Simulation summary

MgZrCu4 (F-43m) by LDA => density 7.53 g/cm3, electronic density of states at the Fermi level N(EF) 0.37 per eV per atom
orthorhombic MgGeN2 (Pna2_1) by r²SCAN+rVV10 => density 4.44 g/cm3, cohesive energy (E_coh) 4.66 eV/atom [measured: density 4.41 g/cm³ (X-ray density, X-ray powder diffraction)]
Sc12Hg6B18O (P31m), no spin by r2SCAN => density 6.78 g/cm3, cohesive energy (E_coh) 5.28 eV/atom, electronic density of states at the Fermi level N(EF) 0.329 per eV per atom
Ca2Ir (Fd-3m) by r²SCAN+rVV10 => density 4.75 g/cm3, energy relative to competing phases 331 meV atom⁻¹, cohesive energy (E_coh) 4.01 eV/atom, electronic density of states at the Fermi level N(EF) 0.24 per eV per atom
YZr2VO8 (I-4) by r2SCAN => density 5.38 g/cm3, energy relative to competing phases 80 meV atom⁻¹, cohesive energy (E_coh) 7.01 eV/atom
TcSn15Ge31Si16S (P1) by r2SCAN => density 4.91 g/cm3, energy relative to competing phases 119 meV atom⁻¹, cohesive energy (E_coh) 3.88 eV/atom
Ca3MnN3 (P6_3/m) by r2SCAN => density 3.25 g/cm3, energy relative to competing phases 24 meV atom⁻¹, cohesive energy (E_coh) 4.43 eV/atom
Rb8BaLa6HfO16 (C2/m) by r²SCAN+rVV10 => density 5.68 g/cm3, energy relative to competing phases 35 meV atom⁻¹, cohesive energy (E_coh) 5.52 eV/atom
Nb3Rh2B4 (Immm) by r2SCAN => density 8.67 g/cm3, energy relative to competing phases 26 meV atom⁻¹, cohesive energy (E_coh) 6.81 eV/atom, electronic density of states at the Fermi level N(EF) 0.35 per eV per atom
CaMo2F14 (R-3) by r²SCAN+U+rVV10 => density 3.56 g/cm3, energy relative to competing phases 35 meV atom⁻¹
Cd5Sn3Ge2N10 (Pna21) by r2SCAN => density 6.86 g/cm3, energy relative to competing phases 75 meV atom⁻¹
Bi2AuTe5 (R-3m) by r²SCAN+rVV10 => density 8.50 g/cm3, energy relative to competing phases 80 meV atom⁻¹, cohesive energy (E_coh) 2.79 eV/atom, electronic density of states at the Fermi level N(EF) 0.55 per eV per atom
HeY8P8 (F-43m), NM calculation by r2SCAN => density 4.28 g/cm3, cohesive energy (E_coh) 5.19 eV/atom, electronic density of states at the Fermi level N(EF) 0.046 per eV per atom
CsK2Ba6Pt5Zn4GaC12 (P-6m2) by r²SCAN+rVV10 => density 5.94 g/cm3, energy relative to competing phases 30 meV atom⁻¹, cohesive energy (E_coh) 5.19 eV/atom, electronic density of states at the Fermi level N(EF) 0.42 per eV per atom
Cu3Sn (P6_3/mmc) by r2SCAN => density 9.15 g/cm3, energy relative to competing phases 26 meV atom⁻¹, cohesive energy (E_coh) 3.71 eV/atom, electronic density of states at the Fermi level N(EF) 0.24 per eV per atom [measured: Cu3Sn (phase not stated): density 8.9 g/cm³ (298 K)]
TaRhGe (F-43m) by r2SCAN => density 11.33 g/cm3, energy relative to competing phases -99 meV atom⁻¹, cohesive energy (E_coh) 6.35 eV/atom
Ti3Ni (Pm-3n) by r2SCAN => density 5.62 g/cm3, energy relative to competing phases 31 meV atom⁻¹, cohesive energy (E_coh) 4.86 eV/atom, electronic density of states at the Fermi level N(EF) 0.88 per eV per atom
ordered Mg0.75Zn0.25O (Pm-3m) by r2SCAN => density 4.46 g/cm3, energy relative to competing phases 22 meV atom⁻¹, cohesive energy (E_coh) 4.86 eV/atom
CuGaSi2P4 (I-42m) by r2SCAN => density 3.54 g/cm3, energy relative to competing phases 32 meV atom⁻¹, cohesive energy (E_coh) 4.03 eV/atom
Ca9Cd2CoZr12O36 (P1) by r2SCAN => density 4.77 g/cm3, energy relative to competing phases 36 meV atom⁻¹, cohesive energy (E_coh) 6.62 eV/atom
Ba2O (P-3m1) by r²SCAN+rVV10 => density 5.02 g/cm3, energy relative to competing phases 144 meV atom⁻¹, cohesive energy (E_coh) 4.18 eV/atom, electronic density of states at the Fermi level N(EF) 0.88 per eV per atom
HfRu8Si7 (R3) by r2SCAN => density 9.07 g/cm3, energy relative to competing phases 95 meV atom⁻¹, cohesive energy (E_coh) 6.20 eV/atom
Sc2HfPb2N2 (P-3m1) by r²SCANh => density 9.32 g/cm3, energy relative to competing phases 115 meV atom⁻¹
V3Ge2C2 (R-3m) by r2SCAN => density 6.55 g/cm3, energy relative to competing phases 101 meV atom⁻¹, cohesive energy (E_coh) 5.66 eV/atom, electronic density of states at the Fermi level N(EF) 0.50 per eV per atom